Calculated properties

formula & symmetry & functional & mean Bader charge (Sc) [e] & mean Bader charge (Ni) [e] & mean Bader charge (Rh) [e] & mean Bader charge (In) [e] \\
\hline
Sc2NiRhIn4 & Amm2 & r²SCAN & 1.55 & -0.97 & -1.42 & -0.18 \\